Calculated properties

At the HSE06 level, Cs2AsH (#63) shows a calculated smallest valence-to-conduction band separation at the same k-point of 1.65 eV and a bandgap calculated with spin–orbit coupling (SOC) of 1.60 eV.
At the HSE06 level, LiScPo2 (#164) shows a calculated smallest valence-to-conduction band separation at the same k-point of 1.73 eV, a bandgap calculated with spin–orbit coupling (SOC) of 0.08 eV and a calculated lowest direct bandgap including spin-orbit interaction of 0.82 eV.
At the r2SCAN level, KSr2BiF8 (I4/mmm) shows a calculated smallest valence-to-conduction band separation at the same k-point of 6.15 eV and a bandgap calculated with spin–orbit coupling (SOC) of 4.90 eV.
At the r2SCAN+rVV10 level, CsAgPSe3 (#14) shows a calculated smallest valence-to-conduction band separation at the same k-point of 2.03 eV.
According to r2SCAN+U, Ba3U2VO9 (#164) has a calculated smallest valence-to-conduction band separation at the same k-point of 1.07 eV and a bandgap calculated with spin–orbit coupling (SOC) of 0.72 eV.
According to HSE06, Ca3EuZr4O12 (#6) has a calculated smallest valence-to-conduction band separation at the same k-point of 1.97 eV.
At the HSE06 level, RbFeCrF6 (#5) shows a calculated smallest valence-to-conduction band separation at the same k-point of 4.24 eV.
At the r2SCAN level, Ra3Y2Cu2PtO10 (#12) shows a calculated smallest valence-to-conduction band separation at the same k-point of 1.51 eV and a bandgap calculated with spin–orbit coupling (SOC) of 1.39 eV.
According to HSE06, LiTlZnTe2 (#12) has a calculated smallest valence-to-conduction band separation at the same k-point of 2.02 eV, a bandgap calculated with spin–orbit coupling (SOC) of 1.59 eV and a calculated lowest direct bandgap including spin-orbit interaction of 1.79 eV.
At the HSE06 level, LiPbPaS4 (#74) shows a calculated smallest valence-to-conduction band separation at the same k-point of 2.17 eV, a bandgap calculated with spin–orbit coupling (SOC) of 1.95 eV and a calculated lowest direct bandgap including spin-orbit interaction of 1.98 eV.
At the HSE06 level, thulium phosphate (#141) (remark: 4f levels left out) shows a calculated smallest valence-to-conduction band separation at the same k-point of 8.13 eV.
According to HSE06, TlPrIn2I6 (#146) (remark: 4f levels left out) has a calculated smallest valence-to-conduction band separation at the same k-point of 3.04 eV, a bandgap calculated with spin–orbit coupling (SOC) of 2.77 eV and a calculated lowest direct bandgap including spin-orbit interaction of 2.94 eV.